PtCuAl2 in P4/mmm
functional: DFT-PBEsol
lowest optical phonon at the zone centre (negative if imaginary): 97.64 cm⁻¹

CuAu-I GaAlAs2, +2% axial strain in the [001] direction
functional: DFT (r2SCAN)
lowest optical phonon at the zone centre (negative if imaginary): 94.56 cm⁻¹

IrCu2 in P-3m1
functional: DFT-PBEsol
lowest optical phonon at the zone centre (negative if imaginary): 91.54 cm⁻¹

AlSb in R-3m, at a pressure of 4 GPa
functional: DFT-PBEsol
lowest optical phonon at the zone centre (negative if imaginary): 74.80 cm⁻¹

tetradymite-type Sb2SeTe2 in R-3m, ε = +2.25% along [11-20], all other strain components zero
functional: SevenNet-0+D3(BJ) (machine-learned potential)
lowest optical phonon at the zone centre (negative if imaginary): 39.27 cm⁻¹

Hg7S2Se5 in R3m
functional: MACE-MPA-0 (machine-learned potential)
lowest optical phonon at the zone centre (negative if imaginary): 14.00 cm⁻¹

HfZr3O8 in C222
functional: DFT-PBEsol
lowest optical phonon at the zone centre (negative if imaginary): 116.1 cm⁻¹
mean electronic relative permittivity: 4.391
long-wavelength refractive index (mean over directions): 2.096

SrAu2As2 in P4/nmm
functional: SevenNet-l3i5 (machine-learned potential)
lowest optical phonon at the zone centre (negative if imaginary): -36.39 cm⁻¹

LaRbO2 in R-3m, at 10 GPa
functional: DFT-PBEsol
lowest optical phonon at the zone centre (negative if imaginary): -95.21 cm⁻¹
mean electronic relative permittivity: 3.841
long-wavelength refractive index (mean over directions): 1.960

ZrGeO4 in P4/mmm
functional: DFT-PBEsol
lowest optical phonon at the zone centre (negative if imaginary): -595.4 cm⁻¹

PdFe in R-3m
functional: MACE-MPA-0 (machine-learned potential)
lowest optical phonon at the zone centre (negative if imaginary): 102.0 cm⁻¹

FeCoPtNi in Pmmm
functional: EAM (force field)
lowest optical phonon at the zone centre (negative if imaginary): 146.8 cm⁻¹